Calculated properties

formula & case & theory & remark & smallest-magnitude principal value of the ⁶⁷Zn hyperfine tensor [MHz] & ⁶⁷Zn principal hyperfine coupling constant (intermediate in magnitude) [MHz] & ⁶⁷Zn A-tensor principal value (largest by magnitude) [MHz] \\
\hline
ZnO & H-vacancy pair (H_i–V_Zn), charge 0, spin 1/2, about C1 symmetry, nucleus: Zn with 4 O at 1.94 to 2.00 Å, 2.0 Å from the atom with the most spin, the higher in isotropic coupling's size of 2 such & HSE & the isotropic part lacks core polarization & -17.3 & -18.3 & -23.6 \\